{"formula": "amorphous InGaZnO4 of low density (4.75 g/cm³)", "case": "Ga atom (bonded to 5 O; 2.97 Å from the defect) at interstitial H (charge -1; as H on metal; nearest metals In at 1.8 Å, Ga at 3.0 Å, Ga at 3.0 Å, In at 3.0 Å and Zn at 3.1 Å)", "xc": "HSE06 on r2SCAN geometries", "remark": "such values missed their lab check; a learned potential made the glass; usually not the lowest form at this charge", "⁷¹Ga C_Q [MHz]": -19.6}